When a Si atom (in C6H15O6Si; bonded to 3 O, and to O of the surface) of the adsorbed product of the step O-Si(OEt)3* + O3 → O-Si(OEt)2(OCHMe-OOOH)* (earlier: Si(OEt)4 binds at O-H and loses OEt as EtOH) on low-cristobalite SiO₂ (101) facet terminated by single silanols at 4.9/nm² (areal coverage of 0.61 per square nanometer) is calculated with HSE06 ΔSCF on r2SCAN+rVV10 geometries (remark: not checked against measurements; the product may have lower forms), the core-level Si 2p3/2 binding-energy shift (relative to Si bonded to 4 O in gaseous Si(OEt)4) is 1.20 eV.